Calculated properties

compound, symmetry, case, functional, remark, result
gallium phosphide GaP, F-43m, "Mg substituting for Ga at the P core of a 30° Shockley partial, Burgers vector 1/6⟨112⟩, line along ⟨110⟩, glide plane (111), core structure: glide set, with its core atoms paired along the line, one defect per 15.4 Å of line", HSE06 on r²SCAN geometries, not checked against measurements, "stable q (core site, E_F − E_V = E_g/2) -1 e; ground-state charge of the defect in bulk material away from the dislocation, E_F at the middle of the band gap -1 e"
transfer of CH3CH(CH2)CH3 from adsorbed Al(CH3CH(CH2)CH3)(Me-amd) onto the Al/Ru-terminated RuAl(110) surface to leave adsorbed Al(Me-amd), -, "Me-amd: N,N'-dimethylacetamidinate", r²SCAN+rVV10//rev-vdW-DF2, the same calculation in rev-vdW-DF2 missed its lab check; the slab's lower magnetic state isn't used, energy barrier for the surface reaction from the adsorbed initial state 0.36 eV
amorphous HfO2 on amorphous In3GaZn2O8, -, O atom (bonded to 1 H at 0.97 Å and 2 Hf at 2.18 to 2.25 Å; bonded to the added H; 1.1 Å into the amorphous HfO2 from the interface) at an O vacancy with added 2 H (charge +4; 0.3 Å into the amorphous In3GaZn2O8 from the interface) in a stack, HSE06 ΔSCF, atoms' shifts narrowly missed their lab check; one small model of the interface; includes a wider rearrangement of the stack; the passivant doesn't stay bonded at the defect, defect-induced shift in the O 1s binding energy of the same atom 2.78 eV
amorphous TiSi2O6, -, "one triplet O2 molecule, at one cell's bottleneck, in a ring of 1 Ti, 7 Si and 8 O atoms, centred 1.69 Å from the nearest atom of the undisturbed glass, closest contact O to O 2.51 Å", rev-vdW-DF2 on r²SCAN+rVV10 geometries, not checked against measurements; a learned potential made the glass; the search can miss sites where the gas takes an electron or reacts, "E_TS − E_gas for permeation (TS: highest point of the easiest path through the glass, gas: free-gas reference state) 0.83 eV; diffusion barrier (highest point on the lowest-barrier path through the glass, relative to the lowest-energy site) 1.14 eV"
ordered AlSb0.5As0.5, P-4m2, "tantalum interstitial (Ta(i)), an ordered alloy", r²SCAN+rVV10 with HSE06 band edges, a lower state may be missing, "zero-phonon line energy E_ZPL for capture of a hole by the defect with charge +1 0.77 eV; relaxation energy for hole capture in charge state +1 0.14 eV; ⟨ħω⟩ (h⁺ capture, initial q = +1) 34 meV; lower limit of the Huang-Rhys parameter for hole capture at q = +1 4.1; classical hole capture barrier (q = +1) 0.70 eV; emission FWHM at 300 K for hole capture in charge state +1 0.21 eV"
quartz (SiO2), P3_221, "tin–sulfur defect pair (SnSi–SO), in its lowest form at each charge", DD-r²SCAN, not checked against measurements, acceptor ionization energy (0/−) 7.96 eV; pressure coefficient of the (0/-1) charge transition level with respect to the valence band edge 78 meV/GPa; ∂(E_CBM − ε(0/-1))/∂P 51 meV/GPa
corundum (Al2O3), -, "osmium substitutional on aluminum (OsAl), charge +1, spin 1, about C1 symmetry, nucleus: Al with 6 O at 1.85 to 1.97 Å, 3.3 Å from the atom with the most spin", hybrid DFT (HSE06), not fully relaxed; the isotropic part lacks core polarization, smallest-magnitude principal component of A(²⁷Al) 6.67 MHz; ²⁷Al principal hyperfine constant A_ii (middle in magnitude) 6.83 MHz; largest-magnitude principal value of the ²⁷Al hyperfine tensor 10.0 MHz
diamond cubic Si, Fd-3m, "fluorine–selenium defect pair (F(i)–Se(Si)), net spin 0 μB at charge +1 and 1 μB at charge 0", HISS, it has rearranged away from the named sites; this method missed its lab check, (+/0) level relative to the valence band maximum 1.37 eV; donor ionization energy (+/0) 0.05 eV
non-crystalline In–Ga–Zn oxide with [In]:[Ga]:[Zn] = 2:1:3, -, "In atom (bonded to 5 O; to 6 O without the defect; 2.43 Å from the defect) at an O vacancy (charge 0; the missing O was bonded to 2 In, 1 Ga and 1 Zn; nearest metals In at 2.3 Å, In at 2.4 Å, Zn at 2.5 Å, Ga at 3.0 Å and Zn at 3.2 Å)", DFT (r2SCAN), "such values missed their lab check, which had only other elements; a learned potential made the glass", ¹¹⁵In nuclear quadrupole coupling constant (C_Q) 296 MHz; EFG asymmetry parameter η 0.38
a-InZnO (In:Zn = 5:1), -, "Zn atom (bonded to 4 O at 1.97 to 2.11 Å), defect-free, quenched sample 5", r²SCAN with semicore states, such values missed their lab check; a learned potential made the glass, nuclear quadrupole coupling constant C_Q of ⁶⁷Zn 24.7 MHz
amorphous Ga-Zn oxide (Ga:Zn = 1:1), -, "O atom (bonded to 2 Ga and 1 Zn; 3.52 Å from the defect) at an O vacancy (charge +2; the missing O was bonded to 4 Zn; nearest metals Zn at 2.3 Å, Zn at 2.5 Å, Zn at 2.7 Å, Zn at 2.7 Å and Ga at 3.3 Å)", DFT (r2SCAN), "not checked against measurements; a learned potential made the glass; without the cell's charged background, about 0.2 eV higher per unit of positive charge; with the core hole its sign may differ", "initial-state O 1s core-level shift (CLS) from the mean O binding energy in the defect-free film 0.03 eV; O 1s binding energy shift in the initial-state approximation, relative to the same atom without the defect -0.10 eV"
diffusion of the interstitial H in bulk tetragonal WSi2, -, -, DFT (r2SCAN), this method missed its lab check, energy barrier for migration 0.31 eV